Calculated properties

r2SCAN+rVV10 run on Bi2YCs3S6 (space group C2/m, no. 12) finished: S 3p electron count per atom (filled states) = 4.9, VBM-referenced center of mass of the occupied S 3p partial DOS = -1.67 eV